| compound | system | functional | remark | result |
|---|---|---|---|---|
| Si(100)-(2×1):H,OH (one of each per dimer, OH at the same end of every dimer in a row) | band of the umbrella of CH3 bonded to Si (3 modes per cell) at the reacting site after the step O-H* + SiMe3(NMe2) → O-SiMe3* + HNMe2, 1.2 nm² cell | rev-vdW-DF2 | the product may have lower forms | intensity-weighted band centre (harmonic) 1237 cm-1 |
| amorphous SiO$_{2}$ slab bearing 4.1 OH per square nanometer of surface | band of the Si-O stretch of O bonded to Hf and Si (mixed with the motion of the slab's own bonds; Hf-O stretch of O bonded to Hf and Si; one mode per cell) at the reacting site after the step O-H* + HfCl4 → O-HfCl3* + HCl, 1.5 nm² cell | r2SCAN+rVV10 | such values missed their lab check in r2SCAN+rVV10; one small patch, and a learned potential made the glass; the product may have lower forms | harmonic normal-mode frequency 1081 cm-1; harmonic wavenumber with deuterium substituted for hydrogen 1082 cm-1 |